Simulation summary

crystal	space group	system	method	result	observed
alpha-GaN	-	+1% [1-100] uniaxial strain	PBEsol	lattice constant a 3.203 Å; lattice parameter c 5.175 Å; D$_{calc}$ 6.089 g/cm^3; ⟨d$_{NN}$⟩ 1.948 Å; shortest Ga–neighbor distance in the first coordination shell 1.948 Å; first-shell Ga bond distance (max.) 1.953 Å	unstrained GaN (P63mc): density 6.1 g/cm³ (298 K); unstrained GaN (wurtzite, P63mc): a = 3.189, c = 5.186 Å (298 K)
SrCaHf$_2$O$_6$	I-42m	(001) biaxial strain, ε = -2.4%	r2SCAN	lattice constant a 5.538 Å; lattice parameter c 8.354 Å; D$_{calc}$ 7.528 g/cm^3; ⟨d$_{NN}$⟩ 2.145 Å; shortest Hf–neighbor distance in the first coordination shell 2.041 Å; first-shell Hf bond distance (max.) 2.089 Å	-
Au2AgSn	Amm2	+4.5% uniaxial strain along [001]	PBEsol	lattice constant a 4.690 Å; b-axis length 5.807 Å; lattice parameter c 10.89 Å; D$_{calc}$ 13.89 g/cm^3; ⟨d$_{NN}$⟩ 2.893 Å; shortest Au–neighbor distance in the first coordination shell 2.884 Å	-
Mg$_2$FeGaO$_5$	Ima2	-	PBE+U	lattice constant a 13.82 Å; b-axis length 5.277 Å; lattice parameter c 5.315 Å	-
RuCo	C2/m	+2.25% [010] uniaxial strain	PBE	lattice constant a 9.332 Å; b-axis length 2.707 Å; lattice parameter c 4.438 Å; D$_{calc}$ 10.73 g/cm^3; ⟨d$_{NN}$⟩ 2.534 Å; shortest Co–neighbor distance in the first coordination shell 2.513 Å	-
SnSiO4	P21/c	-	PBEsol	lattice constant a 5.274 Å; b-axis length 4.552 Å; lattice parameter c 5.287 Å; D$_{calc}$ 5.931 g/cm^3; ⟨d$_{NN}$⟩ 1.820 Å; interaxial angle β in the conventional cell 111.5 degrees	-
SnGe$_2$S$_3$	Immm	-	PBEsol	lattice constant a 3.859 Å; b-axis length 5.493 Å; lattice parameter c 11.66 Å; D$_{calc}$ 4.838 g/cm^3; ⟨d$_{NN}$⟩ 2.679 Å	-
La$_2$MnCoSi$_2$	P-4m2	(001) biaxial strain, ε = +1%	PBE	lattice constant a 4.140 Å; lattice parameter c 7.146 Å; D$_{calc}$ 6.073 g/cm^3; ⟨d$_{NN}$⟩ 2.586 Å; shortest Mn–neighbor distance in the first coordination shell 2.363 Å; first-shell Mn bond distance (max.) 2.363 Å	-
In$_5$P$_2$Sb$_3$	R3m	(11-20) biaxial strain, ε = -0.75%	PBEsol	lattice constant a 4.410 Å; lattice parameter c 53.99 Å; D$_{calc}$ 5.449 g/cm^3; ⟨d$_{NN}$⟩ 2.660 Å; shortest In–neighbor distance in the first coordination shell 2.532 Å; first-shell In bond distance (max.) 2.817 Å	-
LiRhPtBi	F-43m	at p = 9 GPa	PBEsol	lattice constant a 6.262 Å; D$_{calc}$ 13.90 g/cm^3; ⟨d$_{NN}$⟩ 2.712 Å; shortest Li–neighbor distance in the first coordination shell 2.712 Å; first-shell Li bond distance (max.) 2.712 Å; ΔV/V$_0$ -5.922 %	-
LaYLu$_2$O$_6$	P-3m1	-	PBE	lattice constant a 3.750 Å; lattice parameter c 12.89 Å; D$_{calc}$ 7.123 g/cm^3; ⟨d$_{NN}$⟩ 2.224 Å	-
CsKHfF$_6$	P3m1	-	PBEsol	lattice constant a 6.167 Å; lattice parameter c 4.848 Å; D$_{calc}$ 4.830 g/cm^3; ⟨d$_{NN}$⟩ 2.192 Å; shortest Cs–neighbor distance in the first coordination shell 3.003 Å; first-shell Cs bond distance (max.) 3.167 Å	-
WNbS3Te	P-6m2	-0.8% uniaxial strain along [11-20]	PBE+D3(BJ)	lattice constant a 3.247 Å; lattice parameter c 25.40 Å; D$_{calc}$ 7.207 g/cm^3; ⟨d$_{NN}$⟩ 2.524 Å; shortest Nb–neighbor distance in the first coordination shell 2.450 Å; first-shell Nb bond distance (max.) 2.806 Å	-
Ba2FeAl2O6	C2/m	-	PBE+U	lattice constant a 10.03 Å; b-axis length 5.882 Å; lattice parameter c 6.177 Å; interaxial angle β in the conventional cell 114.1 degrees	-
AlBNAs	R3m	-	PBEsol	lattice constant a 3.251 Å; lattice parameter c 16.25 Å; D$_{calc}$ 4.243 g/cm^3; ⟨d$_{NN}$⟩ 1.791 Å	-
Cu$_5$Zn	P-3m1	-	PBEsol	lattice constant a 2.552 Å; lattice parameter c 12.45 Å; D$_{calc}$ 9.063 g/cm^3; ⟨d$_{NN}$⟩ 2.527 Å; shortest Zn–neighbor distance in the first coordination shell 2.552 Å; first-shell Zn bond distance (max.) 2.586 Å	-